First-principles data

Compound & Space group & Functional & Formation energy from the elements [eV/atom] & observed \\
\hline
BrDy$_2$IO$_2$ & Pmma & DFT-PBE & -2.20 & - \\
O$_8$Rb$_3$V$_3$ & P$\bar{3}$m1 & DFT-r2SCAN & -2.53 & - \\
LuRu$_3$Si$_2$ & P6/mmm & DFT-r2SCAN & -0.66 & - \\
tausonite (STO) & - & DFT-r2SCAN & -3.45 & formation enthalpy = -400.9 kcal/mol, or -3.477 eV/atom (298 K) \\